Q: What does r2SCAN+rVV10 give for a surface O atom (bonded to H and 3 La, and to Hf of the adsorbate; donating an H bond to O; 0.1 Å below the adsorbate-free surface's top heavy atom) beside the adsorbed product of the step O-Hf(NMe2)3* + H2O → O-Hf(NMe2)2(OH)* + HNMe2 (earlier: Hf(NMe2)4 binds at O-H and loses NMe2 as HNMe2) on hydroxylated hexagonal La₂O₃(0001) surface at a coverage of 10.0 OH nm⁻² (coverage 0.83 per nm²) (remark: one of several forms of this termination; the surface is metastable, as it has a lower form; the product may have lower forms)?
A: The r(O-H) is 0.97 Å, the minimum bond distance r_min(O–La) is 2.69 Å, the max. O-La bond distance is 3.02 Å, the O(surface)-Hf(adsorbate) bond distance is 2.35 Å and the H···acceptor distance of the hydrogen bond donated to O is 1.99 Å.

Task: estimate the r2SCAN+rVV10 result for an O atom (bonded to H and C) of intact adsorbed acetylacetone (enol) on clean Si₀.₅Ge₀.₅(100)-p(2×2) with buckled dimers (coverage 0.82 per nm²) (remark: one random arrangement of the alloy).
Answer: r(O-H) 0.97 Å, r(O-C) 1.43 Å and height relative to the topmost heavy atom of the surface before adsorption 1.7 Å

Task: estimate the r2SCAN+rVV10 result for a surface O atom (bonded to H and 2 Al; donating an H bond to O; 2.5 Å below the adsorbate-free surface's top heavy atom) beside the adsorbed product of the step O-H* + TiCl4 → O-TiCl3* + HCl on amorphous Al2O3 with 7.2 OH per nm² (coverage 0.90 per nm²) (remark: one small patch, and a learned potential made the glass; the surface is metastable, as it has a lower form; the product may have lower forms).
Answer: r(O-H) 1.02 Å, minimum bond distance r_min(O–Al) 1.78 Å, max. O-Al bond distance 1.79 Å and H···acceptor distance of the hydrogen bond donated to O 1.56 Å

Q: What does r2SCAN+rVV10 give for a surface O atom (bonded to H and Si, and to Zr of the adsorbate; level with the adsorbate-free surface's top heavy atom) beside the adsorbed product of the step O-Zr(NEtMe)3* + NH3 → O-Zr(NH2)(NEtMe)2* + HNEtMe (earlier: Zr(NEtMe)4 binds at O-H and loses NEtMe as HNEtMe) on OH-terminated α-cristobalite SiO₂(101) bearing 4.9 single Si–OH groups per square nanometer (coverage 0.61 per nm²) (remark: the product may have lower forms)?
A: The r(O-H) is 0.97 Å, the r(O-Si) is 1.65 Å and the O(surface)-Zr(adsorbate) bond distance is 2.56 Å.

Q: What does r2SCAN+rVV10 give for a surface O atom (bonded to 2 H and Hf; 0.2 Å above the adsorbate-free surface's top heavy atom) beside intact adsorbed TiI4 on monoclinic HfO₂(-111) hydroxylated to 2.3 bridged and 2.3 terminal OH groups/nm² (coverage 0.76 per nm²) (remark: a bond of the surface opens)?
A: The r(O-H) is 0.97 Å and the r(O-Hf) is 2.25 Å.

Task: estimate the r2SCAN+rVV10 result for a surface O atom (bonded to H and Zr, and to Mo of the adsorbate; 0.2 Å above the adsorbate-free surface's top heavy atom) beside intact adsorbed MoOCl4 on OH-terminated m-ZrO₂(-111) (4.5 bridging OH nm⁻²) (coverage 0.75 per nm²) (remark: a bond of the surface opens).
Answer: r(O-H) 0.97 Å, r(O-Zr) 2.17 Å and O(surface)-Mo(adsorbate) bond distance 2.06 Å

Q: What does r2SCAN+rVV10 give for an O atom (bonded to H and C) of intact adsorbed HCOOH on bare (110) face of InP (coverage 0.68 per nm²)?
A: The r(O-H) is 1.02 Å, the r(O-C) is 1.30 Å and the height relative to the topmost heavy atom of the surface before adsorption is 2.3 Å.

Task: estimate the r2SCAN+rVV10 result for an O atom (bonded to H and C, and to Ta of the surface) of intact adsorbed EtCOOH on bare cubic TaN(100), distorted (coverage 0.65 per nm²) (remark: the thin slab distorts; the surface is metastable, as it has a lower form; at best metastable, as a reacted form is lower).
Answer: r(O-H) 0.97 Å, r(O-C) 1.54 Å, oxygen–tantalum bond distance to the surface 2.25 Å and height relative to the topmost heavy atom of the surface before adsorption 1.6 Å